{"formula": "ordered Sn0.125Si0.375Ge0.5", "sg": "P-43m, no. 215", "xc": "WC", "remark": "doubtful: it includes the strain energy of another functional's geometry", "energy of mixing from SiGe and SnGe in the F-43m structure [meV/atom]": 41.60}
{"formula": "Li2RhPtGa4", "sg": "R-3m, no. 166", "xc": "AM05", "theoretical band gap [eV]": 0.0}
{"formula": "ordered Ge0.5Si0.5O2", "sg": "C2221, no. 20", "xc": "PBE", "lattice constant a [Å]": 7.173, "lattice constant b [Å]": 7.180, "lattice constant c [Å]": 7.110}
{"formula": "Ti2Ni2GeSi", "sg": "Pmn21, no. 31", "xc": "PBEsol", "volume [Å³/atom]": 13}
{"formula": "ZrTiO4", "sg": "P21", "experiment": "ZrTiO4 (Pbcn): formation enthalpy = -2024.1 kJ/mol (298 K)", "xc": "revTPSS", "remark": "doubtful: it includes the strain energy of another functional's geometry", "formation energy [eV/atom]": -3.2}
{"formula": "ordered GaSe0.75S0.25", "sg": "P3m1, no. 156", "case": "neutral Ga vacancy defect (Vac_Ga) (site 4 of 4), 32 atoms per supercell, pure elements as reference", "xc": "MACE-MPA-0+D3(BJ) (machine-learned potential)", "formation energy [eV]": 2.4}
{"formula": "ordered Zr0.5Ti0.5Si (100)", "sg": "Pmn21, no. 31", "case": "film 7.5 angstroms in thickness", "xc": "optB88-vdW", "theoretical band gap [eV]": 0.0}
{"formula": "CdMgZn2S3Se", "sg": "Cm, no. 8", "xc": "WC", "formation energy [eV/atom]": -0.9}